Calculated properties

- Ga2AsSe4 in P4/nnc: r²SCAN+rVV10 electron effective mass 0.43 m0
- Tl2UBr6 in P-1: r²SCAN+rVV10 electron effective mass 9.60 m0
- C18H18N8Pd in P-1: r²SCAN+rVV10 electron effective mass 5.40 m0
- FrNiO2 in C2/m: r²SCAN+U electron effective mass 13.00 m0